Q: What does r2SCAN meta-GGA give for Ba2SrCrN4 (space group Pmmn)?
A: The electron occupation of the 5p subshell per barium atom is 5.9, the barium 5p band centre (filled states only, valence band top at zero) is -12.25 eV, the electron occupation of the 3d subshell per chromium atom is 4.3, the chromium 3d band centre (filled states only, valence band top at zero) is -3.33 eV, the electron occupation of the 2p subshell per nitrogen atom is 4.3 and the nitrogen 2p band centre (filled states only, valence band top at zero) is -2.11 eV.

Q: What does r2SCAN+rVV10 give for Ba2TiS4 (space group P21/m, No. 11)?
A: The ∂E_g/∂p is -23.7 meV/GPa, the calculated volumetric deformation potential of the energy gap is 0.73 eV, the calculated derivative of the smallest direct gap with respect to ln V is 0.45 eV and the B is 30.9 GPa.

Q: What does r2SCAN meta-GGA give for ThNiSiH (space group P3m1, No. 156)?
A: The mean ε2 over 800–2500 nm (interband only, no Drude term) is 24.

Q: What does r2SCAN+U+rVV10 give for FeHfCl6 (space group C2/c, No. 15)?
A: The electron occupation of the 3d subshell per iron atom is 6.2, the iron 3d band centre (filled states only, valence band top at zero) is -3.49 eV, the electron occupation of the 5d subshell per hafnium atom is 2.4, the electron occupation of the 3p subshell per chlorine atom is 5.4 and the chlorine 3p band centre (filled states only, valence band top at zero) is -2.65 eV.

Task: estimate the r2SCAN meta-GGA result for Mg12Zn6Ga (space group R-3, No. 148).
Answer: R(450 nm) 87 %, R(550 nm) 87 %, R(633 nm) 87 % and R(650 nm) 87 %

Q: What does r2SCAN meta-GGA give for Mg2TiTa2N6 (space group C2/m)?
A: The C44 is 32.8 GPa, the C55 is 88.5 GPa, the C66 is 183 GPa, the C15 is 7.7 GPa, the C25 is -18.7 GPa and the C35 is -6.1 GPa.

Task: estimate the r2SCAN meta-GGA result for ordered Ba0.5Ca0.5Te2 (space group P4/nbm, No. 125).
Answer: r2SCAN band gap without spin-orbit coupling 0.51 eV

Task: estimate the r2SCAN meta-GGA result for YCu3Ga2 (space group Cmmm).
Answer: d_NN(Cu–Cu) 2.49 angstrom, nearest-neighbour Cu–Ga distance 2.54 angstrom and nearest-neighbour Y–Cu distance 2.95 angstrom

Task: estimate the r2SCAN+rVV10 result for La2YMgN (space group P4/mmm, No. 123).
Answer: volume 26.1 Å3/atom

Task: estimate the r2SCAN meta-GGA result for La3CO2 (space group Fddd, No. 70).
Answer: volume 18.4 Å3/atom

Task: estimate the r2SCAN+rVV10 result for C8H12CuN4O6V2 (space group P21/c, No. 14).
Answer: electron occupation of the 2p subshell per oxygen atom 4.8, oxygen 2p band centre (filled states only, valence band top at zero) -3.02 eV, electron occupation of the 2p subshell per nitrogen atom 3.3, nitrogen 2p band centre (filled states only, valence band top at zero) -5.05 eV, electron occupation of the 1s subshell per hydrogen atom 0.7 and hydrogen 1s band centre (filled states only, valence band top at zero) -6.02 eV

Q: What does r2SCAN+rVV10 give for Cs3Cd2GeBr9 (space group P-3m1, No. 164)?
A: The average atomic basin volume of cesium from Bader analysis is 38.9 Å³, the average atomic basin volume of cadmium from Bader analysis is 16.6 Å³, the average atomic basin volume of germanium from Bader analysis is 16.6 Å³ and the average atomic basin volume of bromine from Bader analysis is 36.8 Å³.

Task: estimate the HSE06 hybrid DFT result for Sr8Mn3RuO16 (space group I4/mmm, No. 139).
Answer: calculated band gap 0.00 eV

Task: estimate the r2SCAN+U result for natrochalcite-type NaNi2H3S2O10.
Answer: width of the fully spin-polarized energy window below the VBM 0.55 eV and opposite-spin CBM relative to the overall CBM 1.56 eV

Q: What does r2SCAN meta-GGA give for Sc6In2B (space group Fm-3m)?
A: The L* is 73, the colour parameter a* is 4, the b* (CIELAB color) is 2 and the C* value in CIELAB color space is 5.

Task: estimate the r2SCAN meta-GGA result for Ta4Pt5Zn (space group P4/mmm, No. 123).
Answer: N_5d(E_F) of Ta in states/(eV·Ta atom) 0.57, N_5d(E_F) of Pt in states/(eV·Pt atom) 0.22 and N_3d(E_F) of Zn in states/(eV·Zn atom) 0.005